First-principles data

crystal; case; method; remark; result
Mn substituting for Cu at the coincidence interface of Al-terminated θ-CuAl2(001) with O-terminated α-quartz SiO2(0001); one solute atom per 1.08 nm², matched at 3:5 surface cells, rotated by 15°, SiO2 strained by 3.5% and -0.4%; PBEsol; "not checked against measurements; an idealized interface, with no sites tried inside the SiO2; the partner has distorted"; segregation energy from a substitutional site in bulk CuAl2 (negative if bound) (most stable site) -0.25 eV
Al_Cu substitutional defect at the (112) symmetric [1-10]-tilt grain boundary in θ-CuAl₂; substituting for Cu 1.5 Å from the boundary plane, one antisite atom per 0.83 nm²; r2SCAN; not checked against measurements; segregation energy from a substitutional site in bulk CuAl2 (negative if bound) 0.07 eV